Simulation summary

* Al(C2H5)2I(a) → Al(C2H5)I(a) + C2H5(a), Al3Sc(111), Al/Sc termination: optB88-vdW//rev-vdW-DF2 (remark: the same calculation in rev-vdW-DF2 missed its lab check) energy of the transition state relative to the gas-phase reactant -1.33 eV
* adsorbed SiCl3F on the Ni-terminated (100) surface of δ-Ni2Si (axis convention b < a < c): r2SCAN+rVV10//rev-vdW-DF2 (remark: the same calculation in rev-vdW-DF2 missed its lab check on binding energies) harmonic free energy of adsorption at 10 Pa (200 °C) 0.19 eV, harmonic free energy of adsorption at 10 Pa (300 °C) 0.44 eV, harmonic free energy of adsorption at 10 Pa (400 °C) 0.69 eV
* the gas-phase dissociative electron attachment e⁻ + Al(SH)2 → Al(SH)⁻ + SH: B2GP-PLYP-D3(BJ)//ωB97X-D3(BJ) (remark: not checked against measurements) thermochemical threshold energy at 0 K 2.03 eV
* Nb/N co-substituted tetragonal ZrO2 of space group P42/nmc, with Nb on 3.12% of cation sites and N on 1.56% of anion sites, stress-free, Zr31NbO63N SQS supercell, one configuration: r2SCAN+rVV10 (remark: this method missed its lab check) mean static permittivity (at fixed strain) 49.0, lowest principal static permittivity (at fixed strain) 18.5, middle principal static permittivity (at fixed strain) 63.0, highest principal static permittivity (at fixed strain) 65.4
* non-crystalline In–Ga–Zn oxide with [In]:[Ga]:[Zn] = 1:3:6, O atom (bonded to 1 Ga and 3 Zn; 3.28 Å from the defect) at an O vacancy (charge 0; the missing O was bonded to 4 Zn; nearest metals Zn at 1.6 Å, Zn at 1.7 Å, Zn at 1.8 Å, Zn at 1.9 Å and Zn at 2.7 Å): LAK on r2SCAN geometries (remark: such values missed their lab check; a learned potential made the glass) quadrupole coupling C_Q of ¹⁷O -2.40 MHz
* bare Ru(0001) surface, reaction Hf(OtBu)4 → C16H35HfO4* + H* (by C-H scission; Hf(OtBu)4 = tetrakis(tert-butoxo)hafnium) at a full inhibitor layer of ethanol (bound by EtOH → C2H5O* + ½ H2; 5.7 per nm²), less one molecule per cell,, 1.57 nm² periodic slab, gas held at 10 Pa: transition-state theory on rev-vdW-DF2//r2SCAN+rVV10 (remark: not checked against measurements; an unconfirmed saddle; assumes that the H is carried off; the inhibitors move aside, over an unknown barrier; with estimated vibrations) log10 of the net rate per site in s⁻¹, ignoring competing reactions (150 °C) -10.6, log10 of the net rate per site in s⁻¹, ignoring competing reactions (250 °C) -9.7, log10 of the net rate per site in s⁻¹, ignoring competing reactions (350 °C) -9.0
* gaseous MoBr, name: molybdenum monobromide: ωB97X-D3(BJ) Hirshfeld charge on the Mo atom 0.31 e, Hirshfeld charge on the Br atom -0.31 e, Hirshfeld spin population on the Mo atom 4.85, Hirshfeld spin population on the Br atom 0.15
* tetragonal (P42/nmc) ZrO2 with uncompensated vacancies on 1.56% of the O sites, stress-free, Zr32O63 cell: DFT-HSE06 (remark: not checked against measurements) mean optical permittivity 4.91
* alpha-quartz SiO2 [P3_221], O self-interstitial complexed with a H interstitial (O_i–H_i), net charge -1 e: DFT-r2SCAN Bader charge of Si (one atom 3.9 Å from the defect's centre) 3.23 e
* BuSH adsorbed on Si0.5Ge0.5(100)-(2×1), with one H on each dimer atom, adsorbed as the whole molecule, 0.82 per square nanometre: r2SCAN+rVV10 (remark: one random arrangement of the alloy) shortest nonbonded distance from adsorbate S to surface Ge 3.75 Å
* gaseous OsO⁺, sextet, cation of: osmium monoxide: PBE0-D3(BJ)//ωB97X-D3(BJ) (remark: the doublet is spin-contaminated, so the true gap may differ much; a ground state's spin is unsure) electronic energy of the doublet relative to the sextet 0.45 eV
* Ge (Fd-3m) substitutionally doped with 1.4×10²¹ cm⁻³ Ga (3.12 at.%), periodically repeated neutral dopants, lattice constants fixed at the undoped r2SCAN values, no SOC, L-point conduction band edge: DFT-r2SCAN (remark: the same calculation in HSE06 missed its lab check; the band edge that is followed isn't the host's outermost in this method) theoretical change in the band gap on doping (between the host-like band edges) -0.029 eV
* Langmuir–Hinshelwood step Zn(C2H5)* + IrF6* → Zn(C2H5)F* + IrF5* on Ir(111): rev-vdW-DF2 Ir-F distance in the transition state (breaking bond) 2.57 Å, Zn-F distance in the transition state (forming bond) 1.92 Å, magnitude of the transition state's imaginary frequency (rigid slab) 151 cm-1, net Bader charge on the adsorbate in the transition state -0.86 e, zero-point correction to the forward barrier -0.05 eV
* SiCl2 adsorbed on Si-terminated t-WSi2(112): r2SCAN+rVV10//rev-vdW-DF2 (remark: the same calculation in rev-vdW-DF2 missed its lab check) adsorption energy (negative if bound) -2.61 eV, formation energy (against HCl(g), SiH4(g) and H2(g)) -2.53 eV
* bare NiSi(010), in the setting Pnma, whose b is the shortest axis, surface Si atom (bonded to 4 Ni and Si, and to O of the adsorbate; level with the adsorbate-free surface's top heavy atom) beside intact adsorbed iPrOH, coverage 0.89 per nm²: r2SCAN on r2SCAN+rVV10 geometries (remark: the thin slab distorts; the surface is metastable, as it has a lower form) Bader charge of Si (ground state) 0.77 e, Bader charge of Si (with the core hole, counting its charge) 0.07 e
* the reactant complex of the gas-phase addition Nb((CH3)3CN)(N(CH3)2)3 + HCl → Nb((CH3)3CNH)(N(CH3)2)3Cl, singlet: ωB97M-V//ωB97X-D3(BJ) (remark: not checked against measurements) enthalpy at 298 K relative to the separated reactants -30.6 kJ/mol
* •Si≡N3 defect near the interface of Si3N4 on polar-face GaN, 5.1 Å into the amorphous Si3N4 from interface 2, the N face, (000-1), of GaN against Si3N4, total charge 0, reaction: Si• + HF → Si-F + H: DFT-HSE06 (remark: one path at one site in one model; a higher saddle may be missing; more than one step, with one saddle converged; not checked against measurements) reverse barrier 0.60 eV
* Ti2Ag [I4/mmm], r2SCAN structure: DFT-r2SCAN ballistic conductance per area (across the (001) plane) 0.593 ×10¹⁵ S/m², ballistic conductance per area (across the (100) plane) 0.431 ×10¹⁵ S/m², ballistic conductance per area (across the (110) plane) 0.451 ×10¹⁵ S/m², ballistic conductance per area (across the (101) plane) 0.445 ×10¹⁵ S/m², ballistic conductance per area (across the (111) plane) 0.466 ×10¹⁵ S/m²
* water-solvated [Rh(OH)3(H2O)3] complex, octahedrally coordinated, singlet spin state: ωB97M-V/SMD//B3LYP-D4 with no outer waters intrinsic atomic orbital charge on Rh 1.33 e, mean intrinsic atomic orbital charge per hydroxide ligand -0.59 e, mean intrinsic atomic orbital charge per water ligand 0.15 e, intrinsic atomic orbital charge on the most positive H 0.436 e
* amorphous HfO2 with 6.7 OH/nm², reaction O-H* + HfCl4 → O-HfCl3* + HCl at a full inhibitor layer of acetylacetone (enol) (bound by Hacac + OH* → C5H7O2* + H2O; 3.3 per nm²), 1.19 nm² periodic slab, gas held at 10 Pa: transition-state theory on ωB97M-V//r2SCAN+rVV10 (remark: not checked against measurements; from a constrained structure, not a true saddle; one patch of a glass that a learned potential made; the top may be a constrained point on the way into the layer; with estimated vibrations) log10 of the rate constant of the reaction from the adsorbed state in s⁻¹ (250 °C) 7.6
* GaN [P6_3mc], sulfur on the nitrogen sublattice at a threading edge dislocation with b = 1/3⟨11-20⟩, Burgers vector 1/3⟨11-20⟩, line along [0001], glide plane (1-100), core structure: 5/7 ring, one defect per 10.4 Å of line: DFT-r2SCAN (remark: this method missed its lab check in Si) binding energy to the dislocation (positive if they attract, charge +1) 1.67 eV
* amorphous InGaZnO4 (cooled at 270 K/ps), Zn atom (bonded to 3 O; to 4 O without the defect; 2.14 Å from the defect) at an O vacancy (charge 0; the missing O was bonded to 1 In and 3 Zn; nearest metals In at 1.4 Å, Zn at 1.7 Å, Zn at 2.1 Å, Zn at 2.4 Å and Ga at 3.7 Å): DFT-r2SCAN (remark: such values missed their lab check; a learned potential made the glass) quadrupole coupling C_Q of ⁶⁷Zn 41.0 MHz, field-gradient asymmetry η 0.25
* the aqueous cleavage of the Si-O bond of SiH2(SiH3)-OH (a cluster model of silicon) by HF2⁻, 3 further explicit waters, etchant at 1 mol/L, associative path: PBE0-D3(BJ)/SMD//B3LYP-D4 (remark: this method missed its lab check) Gibbs energy barrier at 25 °C (largest rise from the reactants or any minimum reached first) 58.0 kJ/mol, log10 of the Eyring rate per bond in s⁻¹ (25 °C, 1 mol/L of etchant) 2.6
* pseudomorphic V on Ni(111), 3 monolayers: r2SCAN+rVV10 work function 5.73 eV, shortest distance from the first layer to substrate Ni 2.51 Å, Bader charge per atom of the first layer 0.29 e, magnitude of the top layer's Hirshfeld spin moment per atom 0.00 μB, top layer's d-band centre relative to the Fermi level 0.72 eV
* individual Zn atom on an uncovered AlN(10-10) substrate, not reacted with the substrate: DFT-PBEsol (remark: the same calculation in r2SCAN+rVV10 missed its lab check) binding energy against the free atom (positive if bound) 0.97 eV
* interstitial Na in amorphous Si4O5N2, net charge 0, mean of the cells: DD-PBE0 on r2SCAN geometries (remark: not checked against measurements; a learned potential made the glass; charge or spin leaves the guest in some cells) barrier to migrate 10 Å from its lowest site 1.41 eV
* gas-phase DEA channel IrH(PF3)4 + e⁻ → IrH(PF3)3⁻ + PF3: B2GP-PLYP-D3(BJ)//ωB97X-D3(BJ) (remark: not checked against measurements) thermochemical threshold energy at 0 K -0.19 eV
* amorphous HfO2 on amorphous Al2O3, O atom (bonded to 1 Al at 1.83 Å and 2 Hf at 2.06 to 2.12 Å; 1.6 Å from the defect's centre; 1.3 Å into the amorphous HfO2 from the interface) at an O vacancy (charge +2; 1.7 Å into the amorphous HfO2 from the interface) in a stack: r2SCAN ΔSCF on HSE06 geometries (remark: atoms' shifts narrowly missed their lab check; one small model of the interface; includes a wider rearrangement of the stack) core-level O 1s binding-energy shift (relative to the mean line inside the amorphous HfO2 without the defect) 0.92 eV
* wurtzite-structure GaN containing 25 at.% zinc and 25 at.% titanium relative to total cations, fully relaxed, single Ga24Zn12Ti12N48 SQS, single domain: DFT-r2SCAN (remark: not checked against measurements) elastic constant C11 291 GPa, elastic constant C12 133 GPa, elastic constant C13 116 GPa, elastic constant C33 289 GPa, elastic constant C44 74 GPa
* diamond cubic Si, In–vacancy pair (V_Si–In_Si), global-minimum configuration found for each charge state: DFT-r2SCAN relaxation volume (charge 0) -11.5 Å³, slope of the formation energy with tensile biaxial strain in the (001) plane (charge 0, minimum over orientations) 84 meV/%, slope of the formation energy with tensile biaxial strain in the (001) plane (charge 0, maximum over orientations) 97 meV/%, slope of the formation energy with tensile strain under uniaxial stress along [110] (charge 0, minimum over orientations) -17 meV/%, slope of the formation energy with tensile strain under uniaxial stress along [110] (charge 0, maximum over orientations) 96 meV/%
* amorphous In2O3, O atom (bonded to 3 In at 2.06 to 2.16 Å), defect-free, quenched sample 4: DFT-r2SCAN (remark: such values missed their lab check; a learned potential made the glass) quadrupole coupling C_Q of ¹⁷O 4.37 MHz, field-gradient asymmetry η 0.60
* Cu [Fm-3m], rhodium on the copper sublattice at the γ_us configuration for (110) slip by 1/2[1-10]: DFT-r2SCAN (remark: not checked against measurements) segregation energy (on the site nearest the fault plane, negative if bound) 0.193 eV, segregation energy (on the lowest site near the fault, negative if bound) 0.006 eV